Computed values

| Compound | Space group | Case | Theory | Calculated smallest direct gap [eV] |
|---|---|---|---|---|
| OsSrLi2O6 | Fm-3m, #225 | - | DFT (PBEsol) | 0.814 |
| Al4PAs3 | R3m, #160 | (0001) plane strained biaxially by +2% | MS-PBEl | 2.194 |